ordered Sn₀.₅Si₀.₅C (space group P3m1), neutral v_C (next to 1 Si), 32-atom cell by RPBE -> theoretical highest occupied to lowest unoccupied eigenvalue gap 0.000 eV
monoclinic Cu₂GeS₃(010) slab, 5.6 Å film by PET-OMAD-S (machine-learned potential) -> γ_surf 0.4 J/m²
In2Ga2P3As (space group R3m), (11-20) surface, 8.2 Å film by PET-OMAD-S (machine-learned potential) -> γ_surf 0.6 J/m²
HfWN2 (space group P-6m2), (11-20) surface, 8.8 Å film by PBEsol -> γ_surf 2.6 J/m²
NaCl-type SnSb by PET-OMat-S (machine-learned potential) -> formation energy from the elements 0.0 eV per atom
CrFeBr₆ (space group R3), 2D sheet, 2 layers by rev-vdW-DF2 (remark: not the ground state) -> CBM depth below vacuum 6.4 eV
IrBi₂(010) slab (space group P2₁/c), 13.6 Å film by PBEsol -> γ_surf 0.9 J/m²
α-SnO by PBE+D3 -> theoretical Eg^dir 1.960 eV; vs observed: smallest direct gap 2.27 eV
Heusler Co2MnGa (space group Fm-3m), (110) surface, 4.0 Å film by PBEsol -> WF 4.6 eV
cubic Laves phase ZrZn₂, In_Zn, 1 in 16 by r²SCAN -> substitutional energy 0.1 eV
ordered AlP₀.₅Sb₀.₅ (space group Pmm2), Pb_Al (next to 3 P and 1 Sb), 1 in 12 by r²SCAN (remark: doubtful) -> total spin magnetic moment of the cell 0.309 μB, maximum spin magnetic moment on a single atom 0.035 μB
Ni₃Al₅ (space group C2/m), neutral v_Ni (site 1 of 2), 32-atom cell, Al-rich by r²SCAN (remark: doubtful: it includes the strain energy of another functional's geometry) -> formation energy 1.1 eV
RhCo (space group Amm2) by PBE -> DOS at EF 1.375 states/eV per atom, spin polarization near EF -14.43 %, maximum spin magnetic moment on a single atom 1.835 μB
Cs₂CuNbSe₄ (space group Fddd) by PBEsol -> formation energy from the elements -1.0 eV per atom
TiIn₃O₆ (space group R3) by RPBE (remark: doubtful: it includes the strain energy of another functional's geometry) -> mixing energy relative to In₂O₃ and Ti₂O₃ in the R3̄c structure 22.65 meV/atom
HfZrS₂Se₂ (space group C2/m), 2D sheet, 2 layers by LDA -> theoretical Eg^dir 0.368 eV